Calculated properties

| formula | space group | case | method | remark | result |
|---|---|---|---|---|---|
| Ba3Ge2Zn4 | C2/m, #12 | - | LDA | - | density of states within about 0.2 eV of the Fermi level 0.585 states/eV per atom |
| Co2Sn3 | P-3m1, #164 | - | OFR2 | - | density of states within about 0.2 eV of the Fermi level 0.482 states/eV per atom |
| TaWIr6 | P-6m2 | -1% biaxial strain in the (0001) plane | r²SCAN | - | density of states within about 0.2 eV of the Fermi level 0.457 states/eV per atom; energy relative to the unstrained cell 7.271 meV/atom; mean in-plane stress, positive in tension -7.668 GPa |
| AlB2-type B2Ta | P6/mmm, #191 | -1.5% axial strain in the [0001] direction | LDA | - | density of states within about 0.2 eV of the Fermi level 0.316 states/eV per atom; mean Fermi velocity 9.028 10⁵ m/s |
| Hg2S2SnTe | P3m1, #156 | - | TASK | - | density of states within about 0.2 eV of the Fermi level 0.238 states/eV per atom |
| AuBa6Mg | I4/mmm, #139 | - | PBEsol | - | density of states within about 0.2 eV of the Fermi level 1.226 states/eV per atom |
| alpha-CW | - | -1.2% axial strain in the [1-100] direction | PBEsol | - | density of states within about 0.2 eV of the Fermi level 0.143 states/eV per atom; energy relative to the unstrained cell 2.940 meV/atom; uniaxial stress, positive in tension -7.292 GPa |
| Cr2GdGe2 | I4/mmm, #139 | constrained to the NpCr2Ge2 lattice | r2SCAN+SOC | - | density of states within about 0.2 eV of the Fermi level 0.395 states/eV per atom; largest spin moment on one atom 6.809 μB; largest orbital moment on one atom, in size 0.019 μB |
| Nb7Si | I4/mmm, #139 | constrained to the V7Si lattice | LDA | - | density of states within about 0.2 eV of the Fermi level 0.802 states/eV per atom |
| Mg2HfPO6 | R3 | - | r2SCAN+rVV10 | doubtful: the average over energy may be far from the value at the Fermi level itself, and can even change the other way | density of states within about 0.2 eV of the Fermi level 0.485 states/eV per atom |
| Fe2Sn4Zn | R-3m, #166 | - | OFR2 | not the ground state | density of states within about 0.2 eV of the Fermi level 0.474 states/eV per atom; spin polarisation near the Fermi level -17.95 %; largest spin moment on one atom 2.093 μB |
| Ga3Rh4Sc | Pmmm, #47 | - | MS-PBEl | - | density of states within about 0.2 eV of the Fermi level 0.308 states/eV per atom |
| CGe3Nb2Si2 | Cmm2, #35 | - | PBEsol | - | density of states within about 0.2 eV of the Fermi level 0.614 states/eV per atom |
| Co4Hf5Mo | P4/mmm, #123 | [100]–[001] shear strain: +4.5% | v2-sregTM | - | density of states within about 0.2 eV of the Fermi level 0.664 states/eV per atom; spin polarisation near the Fermi level 35.64 %; largest spin moment on one atom 1.213 μB |
| ZrNiSi3 | Cmmm | at 3 GPa | MS0 | - | density of states within about 0.2 eV of the Fermi level 0.204 states/eV per atom |
| BaFeO6Rh | P312, #149 | external pressure of 1.5 GPa | BLYP | doubtful | density of states within about 0.2 eV of the Fermi level 0.263 states/eV per atom; spin polarisation near the Fermi level 50.81 %; largest spin moment on one atom 1.938 μB |
| CaOSr3 | Pm-3m, #221 | - | PBEsol | - | density of states within about 0.2 eV of the Fermi level 0.596 states/eV per atom; shear modulus (Hill average) 11.88 GPa; Young's modulus (Hill average) 31.27 GPa; elastic constant C11 32.32 GPa; elastic constant C12 26.38 GPa; elastic constant C44 26.99 GPa |
| AgCNi2Ru | P4/mmm, #123 | - | HSE06 | - | density of states within about 0.2 eV of the Fermi level 0.556 states/eV per atom; shear modulus (Hill average) 90.14 GPa; Young's modulus (Hill average) 238.1 GPa; elastic constant C11 325.6 GPa; elastic constant C12 157.6 GPa; elastic constant C13 130.7 GPa |
| Mg2Cd3AuCu2 | C222 | - | HSE06 | - | density of states within about 0.2 eV of the Fermi level 0.222 states/eV per atom |
| InO4W | Cmmm, #65 | -1% axial strain in the [010] direction | AM05 | - | density of states within about 0.2 eV of the Fermi level 0.213 states/eV per atom |
| CoInRuZr | F-43m, #216 | - | r2SCAN-L | - | density of states within about 0.2 eV of the Fermi level 0.182 states/eV per atom; mean Fermi velocity 3.031 10⁵ m/s |
| CuGeNS | R3m, #160 | - | LDA | - | density of states within about 0.2 eV of the Fermi level 0.238 states/eV per atom; mean Fermi velocity 3.377 10⁵ m/s |
| MoNbS6W | P3m1, #156 | - | GFN1-xTB (tight binding) | doubtful: it relaxed to a cell whose proportions differ from the given one's by over 8% | density of states within about 0.2 eV of the Fermi level 0.496 states/eV per atom |
| Nb5SSe3 | Cm, #8 | - | r²SCAN | - | density of states within about 0.2 eV of the Fermi level 0.510 states/eV per atom |
| FeCoNi4 | C2/m | on the lattice of FePdNi4 | PBEsol | - | density of states within about 0.2 eV of the Fermi level 0.991 states/eV per atom; spin polarisation near the Fermi level -65.96 %; largest spin moment on one atom 2.775 μB |
| Ca3Cd2Ge4 | C2/m, #12 | constrained to the Ca3In2Ge4 lattice | PBEsol | - | density of states within about 0.2 eV of the Fermi level 0.352 states/eV per atom |
| Ba2Pd4Sn3Bi | P-4m2 | - | MS1 | - | density of states within about 0.2 eV of the Fermi level 0.548 states/eV per atom |
| 1T-S2V | P-3m1, #164 | (10-10) biaxial strain, ε_∥ = -1.5%, ε_⊥ = 0 | SCAN+rVV10 | - | density of states within about 0.2 eV of the Fermi level 0.690 states/eV per atom; mean Fermi velocity 3.331 10⁵ m/s |
| Ba2Ca2LiZn | Amm2, #38 | - | r2SCAN-L | - | density of states within about 0.2 eV of the Fermi level 1.008 states/eV per atom |
| Au5Zn3 | P4/mmm, #123 | +0.5% (001) biaxial strain | HSE03+SOC | - | density of states within about 0.2 eV of the Fermi level 0.194 states/eV per atom |
| AlMo5 | Cmmm, #65 | - | TM | - | density of states within about 0.2 eV of the Fermi level 0.827 states/eV per atom |
| CHfTa2 | Cmmm, #65 | - | SG4 | - | density of states within about 0.2 eV of the Fermi level 0.476 states/eV per atom; mean Fermi velocity 3.978 10⁵ m/s |